DFT (r2SCAN) run on tetrapalladium sulfide (Pd₄S) [P4̄2₁c] finished: N(E) within ~0.2 eV of E_F = 0.472 states/eV per atom
PW91 run on Li₂MnCoAs₂ [P4̄m2], (001) facet, 18.7 Å thick (remark: doubtful) finished: N(E) within ~0.2 eV of E_F = 0.623 states/eV per atom, spin polarization ratio near the Fermi energy = -30.14 %, max. atomic spin moment m_s = 2.058 Bohr magnetons
DFT-PBEsol run on ZrSnSe₄ [P2/m] finished: N(E) within ~0.2 eV of E_F = 0.246 states/eV per atom
DFT-PBE run on vanadium monoboride (VB) [Fm3̄m] finished: N(E) within ~0.2 eV of E_F = 0.271 states/eV per atom, average band velocity magnitude at E_F = 4.219 10⁵ m/s
DFT-PBE run on TiNiSi₂ [Pmn2₁], (100) facet, 5.7 Å thick finished: N(E) within ~0.2 eV of E_F = 0.727 states/eV per atom
DFT-PBE run on Pt2GeSi [Pmn21], (100) surface, 5.5 Å film finished: N(E) within ~0.2 eV of E_F = 0.455 states/eV per atom
DFT-PBE run on Ag₃Zn [Pm3̄m], (111) facet, 11.5 Å thick finished: N(E) within ~0.2 eV of E_F = 0.307 states/eV per atom
DFT (LDA) run on elemental silver (Ag), (111) facet, 21.5 Å thick finished: N(E) within ~0.2 eV of E_F = 0.293 states/eV per atom
DFT-PBEsol run on CoPtNi [P3m1], (112̄0) facet, 6.5 Å thick finished: N(E) within ~0.2 eV of E_F = 1.216 states/eV per atom, spin polarization ratio near the Fermi energy = -60.36 %, max. atomic spin moment m_s = 1.974 Bohr magnetons
DFT (LDA) run on MnFe [Pm3̄m], (110) facet, 5.9 Å thick finished: N(E) within ~0.2 eV of E_F = 1.736 states/eV per atom, spin polarization ratio near the Fermi energy = 32.15 %, max. atomic spin moment m_s = 1.690 Bohr magnetons
DFT-PBEsol run on cobalt distannide (CoSn₂), (101)-oriented slab, about 8 Å thick, with bismuth in place of the outermost tin finished: N(E) within ~0.2 eV of E_F = 0.827 states/eV per atom
WC run on L12 TaIr₃ [Pm3̄m] finished: N(E) within ~0.2 eV of E_F = 0.377 states/eV per atom, average band velocity magnitude at E_F = 5.904 10⁵ m/s
DFT-PBE run on Fe₂VN₃ [P3m1], (112̄0) facet, 4.5 Å thick (remark: doubtful) finished: N(E) within ~0.2 eV of E_F = 0.549 states/eV per atom, spin polarization ratio near the Fermi energy = -22.65 %, max. atomic spin moment m_s = 1.655 Bohr magnetons
DFT-PBE run on cobalt monoaluminide (CoAl) [R3̄m], (101̄0) facet, 5.4 Å thick finished: N(E) within ~0.2 eV of E_F = 0.874 states/eV per atom, spin polarization ratio near the Fermi energy = -29.49 %, max. atomic spin moment m_s = 1.357 Bohr magnetons
DFT-PBE run on gold diantimonide (AuSb₂) [Pa3̄], (001) facet, 13.3 Å thick finished: N(E) within ~0.2 eV of E_F = 0.391 states/eV per atom
DFT-PBEsol run on NbMo5 [Cmmm], (010) surface, 20.0 Å film finished: N(E) within ~0.2 eV of E_F = 0.649 states/eV per atom
DFT (LDA) run on tungsten digermanide (WGe₂) [I4/mmm], (110) facet, 7.0 Å thick finished: N(E) within ~0.2 eV of E_F = 0.640 states/eV per atom
DFT (r2SCAN) run on BaSn₃ [P6₃/mmc], (0001) facet, 10.8 Å thick (remark: doubtful) finished: N(E) within ~0.2 eV of E_F = 0.285 states/eV per atom
r2SCAN+rVV10 run on rock-salt TiC [Fm-3m], (001) surface, 6.4 Å film finished: N(E) within ~0.2 eV of E_F = 0.170 states/eV per atom
revPBE run on Ti₂HgSn [Pmmm], (110) facet, 7.3 Å thick finished: N(E) within ~0.2 eV of E_F = 1.321 states/eV per atom
DFT-PBEsol run on IrCu [P4/mmm], (110) facet, 15.0 Å thick finished: N(E) within ~0.2 eV of E_F = 1.607 states/eV per atom
DFT-PBEsol run on InAlNSb [P3m1] finished: N(E) within ~0.2 eV of E_F = 0.236 states/eV per atom
DFT-PBEsol run on CoPd, (112̄0)-oriented slab, about 8 Å thick, with copper in place of the outermost palladium finished: N(E) within ~0.2 eV of E_F = 1.071 states/eV per atom, spin polarization ratio near the Fermi energy = -80.13 %, max. atomic spin moment m_s = 1.875 Bohr magnetons
DFT-PBEsol run on In6Sn [C2/m] finished: N(E) within ~0.2 eV of E_F = 0.442 states/eV per atom
DFT (LDA) run on C54 titanium disilicide [Fddd] finished: N(E) within ~0.2 eV of E_F = 0.372 states/eV per atom
RPBE run on tantalum monoarsenide (TaAs), (100)-oriented slab, about 9 Å thick, with germanium in place of the outermost arsenic finished: N(E) within ~0.2 eV of E_F = 0.651 states/eV per atom
PW91 run on molybdenum digermanide (MoGe₂) [Pnma], (001) facet, 12.8 Å thick finished: N(E) within ~0.2 eV of E_F = 0.371 states/eV per atom
DFT-PBE run on Au₉HgSn₂ [C2], (100) facet, 4.4 Å thick (remark: doubtful) finished: N(E) within ~0.2 eV of E_F = 0.280 states/eV per atom
DFT (r2SCAN) run on RuVO₄ [Cmmm], (010) facet, 13.1 Å thick finished: N(E) within ~0.2 eV of E_F = 0.614 states/eV per atom
DFT-PBEsol run on VNbC₂ [P4/mmm] finished: N(E) within ~0.2 eV of E_F = 0.525 states/eV per atom, average band velocity magnitude at E_F = 5.021 10⁵ m/s
DFT-PBE run on ordered NiGe₀.₅Si₀.₅ [Pmm2] finished: N(E) within ~0.2 eV of E_F = 0.323 states/eV per atom, average band velocity magnitude at E_F = 5.754 10⁵ m/s, Voigt–Reuss–Hill shear modulus = 38.54 GPa, Young's modulus E in the Hill approximation = 106.5 GPa, Hill-averaged Poisson ratio = 0.383, v_L (polycrystal) = 5.301 km s⁻¹
DFT-PBE run on TaNi₂ [I4/mmm] finished: N(E) within ~0.2 eV of E_F = 0.454 states/eV per atom, average band velocity magnitude at E_F = 4.054 10⁵ m/s